compound & system & functional & remark & change in CBM energy due to doping, with the host atom cores as reference [eV] & fraction of spectral weight preserved at the conduction band edge [%] & Cd contribution to the conduction band minimum [%] \\
\hline
Si (Fd-3m) with Cd on 3.12% of the Si sites (1.5×10²¹ cm⁻³) & periodic array of neutral dopants, at the undoped r2SCAN lattice, no spin-orbit coupling & TASK on r²SCAN geometries & not checked against measurements; its carriers are neither clearly free nor bound & 0.178 & 94 & 3.2 \\